At the GGA-PBEsol level, TaPt6Pb [Amm2] (+0.5% biaxial strain in the (100) plane) shows a volume per atom of 16.3 Å3/atom.
At the GAM level, WVTa4 [Pmma] shows a volume per atom of 17.1 Å3/atom.
At the GGA-PBEsol level, Mn3PtPd2 [P4/mmm] (remark: not the ground state) shows a volume per atom of 14.4 Å3/atom.
At the GGA-PBEsol level, Hf2TiWAlN5 [Imm2] shows a volume per atom of 10.1 Å3/atom.
According to r²SCAN, CaOF [C2/m] has a volume per atom of 13.1 Å3/atom.
According to r2SCAN+SOC, Sn4CuAuPd2 [P-31m] has a volume per atom of 20.3 Å3/atom.
At the PET-MAD-S 1.6 (machine-learned potential) level, BiAgRb2F6 [Fm-3m] shows a volume per atom of 19.8 Å3/atom.
At the r²SCAN level, Hg2CdMgSe4 [P3m1] (biaxial ε∥ = -1%, (0001) plane) shows a volume per atom of 28.3 Å3/atom.
According to MACE-MPA-0 (machine-learned potential), Al4Cu3Co [P4/mmm] has a volume per atom of 12.7 Å3/atom.
At the r2SCAN+rVV10 level, IrPt2AgO6 [R3] shows a volume per atom of 11.6 Å3/atom.
According to MACE-MPA-0 (machine-learned potential), Ni7Nb2 [C2/m] has a volume per atom of 12.4 Å3/atom.
According to HSE, BeHgZn3Se5 [C2] (Imm2 order with 40% unlike pairs) has a volume per atom of 22.9 Å3/atom.
At the optB88-vdW level, La2S2Se [R-3m] shows a volume per atom of 30.9 Å3/atom.
According to SevenNet-0 (machine-learned potential), Zr2BiN [P63/mmc] (remark: doubtful: it relaxed to a cell whose proportions differ from the given one's by over 8%) has a volume per atom of 18.4 Å3/atom.
According to r²SCAN, InGaAsSb [P4/mmm] (at 0.5 GPa) has a volume per atom of 23.5 Å3/atom.
At the GGA-PBEsol level, InCuIrTi [F-43m] shows a volume per atom of 15.3 Å3/atom.